{"formula": "ScPt6Cd", "sg": "P4/mmm", "xc": "SevenNet-l3i5 (machine-learned potential)", "lowest zone-center optical phonon frequency (negative if imaginary) [cm-1]": 69.88}
{"formula": "GaAl2PAs2", "sg": "Imm2", "case": "-2% biaxial strain in the (100) plane", "xc": "PBEsol", "lowest zone-center optical phonon frequency (negative if imaginary) [cm-1]": 87.56, "average ε∞": 9.993, "polarization-averaged long-wavelength refractive index": 3.161}